Q: What does DFT (r2SCAN) give for ZnHfSi2 (Pmma, #51)?
A: The ρ_calc is 7.95 g/cm³, the energy relative to the most stable decomposition products is 31 meV atom⁻¹, the E_coh is 4.69 eV per atom and the D(E_F) is 0.22 per eV per atom.

Task: estimate the DFT (r2SCAN) result for Cu5Zr3 (Fmm2, #42).
Answer: ρ_calc 7.70 g/cm³, energy relative to the most stable decomposition products 75 meV atom⁻¹, E_coh 4.67 eV per atom and D(E_F) 0.65 per eV per atom

Q: What does r2SCAN+rVV10 give for MoTe (R-3, #148)?
A: The ρ_calc is 6.99 g/cm³, the energy relative to the most stable decomposition products is 6 meV atom⁻¹, the E_coh is 4.50 eV per atom and the D(E_F) is 0.42 per eV per atom.

Task: estimate the DFT (r2SCAN) result for Cs6MgTl6Sn6 (R-3).
Answer: ρ_calc 5.78 g/cm³, energy relative to the most stable decomposition products 25 meV atom⁻¹ and E_coh 2.24 eV per atom

Q: What does r2SCAN+U give for Co2Sr3O6 (C2/m, #12)?
A: The ρ_calc is 5.29 g/cm³ and the energy relative to the most stable decomposition products is 26 meV atom⁻¹.

Q: What does DFT (r2SCAN) give for ZnCdMgO3 (Cmc21, #36)?
A: The ρ_calc is 5.59 g/cm³, the energy relative to the most stable decomposition products is 56 meV atom⁻¹ and the E_coh is 4.03 eV per atom.

Q: What does DFT (r2SCAN) give for ZrMo2O5 (C2)?
A: The ρ_calc is 6.24 g/cm³, the energy relative to the most stable decomposition products is 144 meV atom⁻¹, the E_coh is 6.34 eV per atom and the D(E_F) is 0.15 per eV per atom.

Q: What does DFT (r2SCAN) give for Pt2BaO5 (P-3m1, #164)?
A: The ρ_calc is 8.91 g/cm³, the energy relative to the most stable decomposition products is 57 meV atom⁻¹ and the E_coh is 4.71 eV per atom.